Calculated properties

Formula, Symmetry, Case, Theory, Remark, Isotropic ¹³C hyperfine coupling a [MHz], Axial ¹³C hyperfine coupling b (A∥ = a + 2b) [MHz], Net spin on the atom (in its Voronoi cell) [electrons], Net s spin on the atom (in its PAW sphere) [electrons], Net p spin on the atom (in its PAW sphere) [electrons]
C, Fd-3m, "Pt on C's site, charge -2, spin 1, about C3v symmetry, nucleus: C with 4 C at 1.48 to 1.56 Å and 1 Pt at 2.52 Å, 2.52 Å from the atom with the most spin, mean of 3 alike", HSE06 hybrid DFT, the ground state is unsure, 7.25, 0.58, 0.021, 0.002, 0.002